We ran LDA on r2SCAN+rVV10 geometries on a free-standing Hf₀.₅Zr₀.₅O₂ slab (parent phase: tetragonal P42/nmc, orientation: (100), cation layers: 8) (Miller indices referred to a 3.6 × 3.6 × 5.2 Å cell, alternating Hf and Zr planes, 3 NH₃ adsorbed per 37 Å² cell on each surface) (remark: not checked against measurements) and found that its surface energy (mean of both faces, relative to the crystal and free NH3 at 0 K) is 0.03 J/m², its energy relative to the bulk monoclinic (P21/c) phase and free NH3 at 0 K is 92.6 meV per cation and its energy of the crystal that it was cut from relative to the bulk monoclinic (P21/c) phase is 84.5 meV per cation.

When the (112) face of Pt (#225) (non-reconstructed, misoriented from the (111) plane) is calculated with RPBE on rescaled PBEsol geometries (remark: not checked against measurements), the surface energy is 1.44 J/m². Experimentally, Pt (Fm-3m) has a mean surface energy of 2.28 J/m² (at the melting point).

When an antipolar Pbca ZrO₂ (001) slab in vacuum (5 cation layers) (Miller indices referred to a 10.1 × 5.3 × 5.1 Å cell, clean surface) is calculated with LDA on r2SCAN+rVV10 geometries (remark: not checked against measurements; it may have no barrier to the lower form; only metastable), the surface energy (mean of both faces) is 1.93 J/m², the energy relative to the bulk monoclinic (P21/c) phase is 666.0 meV per cation and the magnitude of the difference between its faces' vacuum levels is 0.00 eV.

When a free-standing (010) film of 6 cation layers cut from brookite (Pbca) TiO2 (indexed on a 9.2 × 5.4 × 5.1 Å cell, with 2 H2O taken up on each face per 47 Å² cell) is calculated with LDA on r2SCAN+rVV10 geometries (remark: the same calculation in r2SCAN+rVV10 missed its lab check), the surface energy (mean of both faces, relative to the crystal and free H2O at 0 K) is 0.10 J/m² and the energy change from the bare film (per H2O taken up, negative if favorable) is -1.607 eV.

When the (433) face of W (#229) (non-reconstructed, misoriented from the (211) plane) is calculated with GGA-PBEsol (remark: not checked against measurements), the surface energy is 3.94 J/m². Measurements on W (Im-3m) find a mean surface energy of 2.9 J/m² (crystal-vapor).

We ran LDA on r2SCAN+rVV10 geometries on an antipolar Pbca HfO₂ (011) slab in vacuum (8 cation layers) (indexed with a = 10.0 Å, b = 5.2 Å, c = 5.0 Å, coverage of 6 H₂O per 72 Å² on each surface) (remark: the same calculation in r2SCAN+rVV10 missed its lab check) and found that its surface energy (mean of both faces, relative to the crystal and free H2O at 0 K) is -0.49 J/m² and its energy change from the bare film (per H2O taken up, negative if favorable) is -1.924 eV.

When the (5 5 1̄)-oriented surface of Ir (#225) (non-reconstructed, misoriented from the (110) plane) is calculated with GGA-PBEsol (remark: not checked against measurements), the surface energy is 3.24 J/m².